{"compound": "oxygen on a monolayer of Pb on Pb on Tl(0001)", "method": "PET-MAD (a learned potential)", "energy of adsorption of oxygen at 1/4 ML surface coverage [eV]": -2.48, "adsorption energy E_ads of the O added between 1/4 and 1/2 ML [eV]": -2.54, "adsorption energy of oxygen on increasing the coverage from 1/2 to 1 ML [eV]": -2.81, "ν(O–surface) at 1/4 ML coverage [cm-1]": 294}